TASK on r²SCAN geometries gives ZnO (space group P6_3mc) doped with 5.9×10²⁰ cm⁻³ of Ti replacing 1.39% of the Zn atoms (periodic charge-neutral doping, pristine r2SCAN lattice constants, SOC not included) (remark: not checked against measurements) a band centre of the second-lowest Ti d impurity band in the conduction band above the VBM of 3.33 eV, a second-lowest Ti d resonant band minimum in the conduction band relative to the VBM of 3.32 eV, a second-lowest Ti d CB-level top, E − E_VBM of 3.39 eV, an occupancy of the next-lowest Ti d level in the conduction band of 2 % and a fraction on the titanium atom of the second-lowest Ti d level in the conduction band of 79 %.